Calculated properties

| crystal | case | method | remark | d_min(S-Rh) [Å] | Bader charge on the sulfur solute [e] | expansion normal to the boundary relative to the clean boundary [Å] |
|---|---|---|---|---|---|---|
| S impurity in a Σ7 [-111](321) symmetric tilt boundary of FCC Rh | taking the place of rhodium atoms, 3.7 solute atoms per square nanometre | r2SCAN | the solute changed the boundary's structure | 2.23 | -0.33 | -0.03 |